HISS gives a Si dangling bond (backed by two O and one Si) with added H near the interface of SiO2 on Si(111) (d_int = 1.4 Å (in a-SiO2, from interface #1)) (remark: one site in one model; shallow levels aren't counted; a lower structure may be missing) an equilibrium charge state for any Fermi level position in the Si gap of 0.00 e.